* the aqueous cleavage of the Si-O bond of Si(CH3)2-O in the ring Si(CH3)2O(SiH2O) (a cluster model of a low-k organosilicate) by HF with H3O⁺, 3 further explicit waters, etchant at 1 mol/L, its parts already together, associative path: r²SCAN-D4/SMD//B3LYP-D4 (remark: this method missed its lab check; in ωB97M-V/SMD it lies below a neighboring minimum, so is no barrier from that side) ΔG(separated reactants → TS2) at 25 °C (H transfer) 29.8 kJ/mol
* breaking of the Si-Ge bond in a cluster model of SiGe, Si(GeH$_{3}$)(OH)F-GeH$_{3}$, on reaction with HF$_{2}$⁻ in the aqueous phase, 3 additional explicit water molecules, 1 M etchant, associative mechanism: r²SCAN-D4/SMD//B3LYP-D4 (remark: this method missed its lab check; the vibrations don't confirm a saddle) ΔG(isolated reactants → transition state 2) for cleavage of the Si–Ge bond at 25 °C 33.2 kJ/mol
* Ge–N hydrolysis step in wet etching of surface-oxidized germanium nitride by aqueous acid (H$_{3}$O⁺ on the GeF$_{3}$-NH$_{2}$ cluster), 3 additional explicit water molecules, 1 M etchant, associative mechanism: LC-ωPBE-D3(BJ)/SMD//B3LYP-D4 (remark: this method missed its lab check; in ωB97M-V/SMD it lies below a neighboring minimum, so is no barrier from that side) ΔG(separated reactants → TS2) at 25 °C (H transfer) 8.2 kJ/mol
* aqueous cleavage of the Si-O bond of Si(C(CH3)3)(OH)2-OSiH3 (a cluster model of a low-k film or a silane's monolayer) by water (helped by H3PO4), 3 additional explicit water molecules, 1 M etchant, associative mechanism: ωB97M-V/SMD//B3LYP-D4 (remark: this method missed its lab check; in ωB97M-V/SMD it lies below a neighboring minimum, so is no barrier from that side; a structure keeps a stray imaginary mode) relative Gibbs energy of TS2 (Si-O cleavage and H transfer, 25 °C, separated reactants = 0) 108.5 kJ/mol
* hydrolysis of the In–As bond in the InAs cluster model In(OH)$_{2}$(H$_{2}$O)-AsH$_{2}$ by H2O in aqueous solution, no additional explicit waters, 1 M etchant, hydrolysis path: ωB97M-V/C-PCM//B3LYP-D4 (remark: this method missed its lab check; in ωB97M-V/SMD it lies below a neighboring minimum, so is no barrier from that side; includes the metal's uptake of water; the metal may hold too few waters) ΔG(isolated reactants → transition state 2) for cleavage of the In–As bond at 25 °C 72.1 kJ/mol
* cleavage of the Si–Br bond in Si(SiH$_{3}$)$_{3}$–Br (a cluster model of halogen-etched silicon) by HF in aqueous solution, cluster-continuum, 1 added explicit waters, etchant at 1 M, addition–elimination via an adduct: ωB97M-V/SMD//B3LYP-D4 (remark: this method missed its lab check; no saddle was found, so a constrained structure stands in for it; in ωB97M-V/SMD it lies below a neighboring minimum, so is no barrier from that side) ΔG(isolated reactants → transition state 2) for cleavage of the Si–Br bond at 25 °C 28.6 kJ/mol
* Ge(OH)$_{3}$-OSiH$_{3}$ + OH⁻ reaction (aqueous, Ge-O cleavage, SiGe oxide cluster model), 4 additional explicit water molecules, 1 M etchant, associative mechanism: ωB97M-V/SMD//B3LYP-D4 (remark: this method missed its lab check; in ωB97M-V/SMD it lies below a neighboring minimum, so is no barrier from that side) ΔG(separated reactants → TS2) at 25 °C (H transfer) 6.2 kJ/mol
* Sn-O bond breaking by H$_{3}$PO$_{4}$(aq) in SnO modeled as a Sn(OH)-OSnOH cluster, 3 additional explicit water molecules, 1 M etchant, pathway in which the metal first binds the incoming group: r²SCAN-D4/SMD//B3LYP-D4 (remark: this method missed its lab check; no saddle was found, so a constrained structure stands in for it; includes the metal's uptake of water; the metal may hold too few waters; forms with a further bridge, which can be much lower, were left out) ΔG(isolated reactants → transition state 2) for cleavage of the Sn–O bond at 25 °C -106.1 kJ/mol
* F⁻-induced Si-Ge bond rupture with NH$_{4}$⁺ present in the SiH$_{3}$-GeH$_{3}$ cluster model of SiGe in aqueous media, associative mechanism, 3 additional explicit waters, preformed etchant complex at 1 mol/L: r²SCAN-D4/SMD//B3LYP-D4 (remark: this method missed its lab check; no saddle was found, so a constrained structure stands in for it) ΔG(isolated reactants → transition state 2) for cleavage of the Si–Ge bond at 25 °C 72.2 kJ/mol, relative Gibbs energy of the third transition state (Si-O bond formation, 25 °C, separated reactants = 0) 74.7 kJ/mol
* aqueous cleavage of the Ge-O bond of GeH2(GeH3)-OH (a cluster model of germanium) by F⁻, 3 additional explicit water molecules, 1 M etchant, associative mechanism: LC-ωPBE-D3(BJ)/SMD//B3LYP-D4 (remark: this method missed its lab check; no saddle was found, so a constrained structure stands in for it; in ωB97M-V/SMD it lies below a neighboring minimum, so is no barrier from that side) ΔG(isolated reactants → transition state 2) for cleavage of the Ge–O bond at 25 °C 83.4 kJ/mol
* H$_{3}$PO$_{4}$-induced cleavage of the Sn-O bond in the Sn(OH)$_{3}$-OIn(OH)$_{2}$(H$_{2}$O) cluster model of an In, Ga, Zn or Sn oxide (e.g. IGZO or ITO), in aqueous solution, 3 additional explicit water molecules, 1 M etchant, pathway in which the metal first binds the incoming group: r²SCAN-D4/SMD//B3LYP-D4 (remark: this method missed its lab check; in ωB97M-V/SMD it lies below a neighboring minimum, so is no barrier from that side; includes the metal's uptake of water; the metal may hold too few waters; forms with a further bridge, which can be much lower, were left out) ΔG(separated reactants → TS2) at 25 °C (H transfer) -124.0 kJ/mol
* the aqueous cleavage of the Sn-O bond of Sn(CH3)2(OH)-OSn(OH)2CH3 (a cluster model of a tin-oxo resist) by HF2⁻, 3 further explicit waters, etchant at 1 mol/L, a path on which the metal first binds the new group: PBE0-D3(BJ)/SMD//B3LYP-D4 (remark: this method missed its lab check; no saddle was found, so a constrained structure stands in for it; includes the metal's uptake of water; the metal may hold too few waters; forms with a further bridge, which can be much lower, were left out) free energy of the second transition state (formation of the Sn–F bond) relative to the isolated reactants at 25 °C 2.2 kJ/mol, free energy of the Sn–O bond-breaking transition state TS4 relative to the isolated reactants at 25 °C 7.8 kJ/mol
* H$_{2}$F$_{3}$⁻-mediated Si–N bond breaking in the Si(NH$_{2}$)F$_{2}$-N(SiH$_{3}$)$_{2}$ cluster model of silicon nitride in water, 3 additional explicit water molecules, 1 M etchant, associative mechanism: ωB97M-V/SMD//B3LYP-D4 (remark: this method missed its lab check; in ωB97M-V/SMD it lies below a neighboring minimum, so is no barrier from that side) Gibbs energy ΔG at 25 °C of transition state 2 (2 hydrogen transfers) referenced to infinitely separated reactants -5.6 kJ/mol
* HF$_{2}$⁻-mediated Si–N bond breaking in the Si(NHSiH$_{3}$)$_{2}$(NH$_{2}$)-NHSiH$_{3}$ cluster model of silicon nitride in water, 3 additional explicit water molecules, 1 M etchant, associative mechanism: ωB97M-V/SMD//B3LYP-D4 (remark: this method missed its lab check; in ωB97M-V/SMD it lies below a neighboring minimum, so is no barrier from that side) Gibbs energy ΔG at 25 °C of transition state 2 (2 hydrogen transfers) referenced to infinitely separated reactants 43.1 kJ/mol
* reaction of aqueous HF$_{2}$⁻ with Si(SiH$_{3}$)$_{3}$-Cl (a cluster model of Si after halogen etching) that breaks the Si-Cl bond, 2 additional explicit water molecules, 1 M etchant, associative mechanism: LC-ωPBE-D3(BJ)/SMD//B3LYP-D4 (remark: this method missed its lab check; no saddle was found, so a constrained structure stands in for it) ΔG(isolated reactants → transition state 2) for cleavage of the Si–Cl bond at 25 °C -0.3 kJ/mol
* hydrolysis of the Si–N bond in the SiCN cluster model SiF$_{3}$-NHSi(CH$_{3}$)$_{3}$ by H2O in aqueous solution, associative reaction in pure water with 3 more waters included explicitly: ωB97M-V/SMD//B3LYP-D4 (remark: this method missed its lab check; in ωB97M-V/SMD it lies below a neighboring minimum, so is no barrier from that side) ΔG(separated reactants → TS2) at 25 °C (H transfer) 25.2 kJ/mol, ΔG(TS3, H transfer) vs. separated reactants at 25 °C 20.5 kJ/mol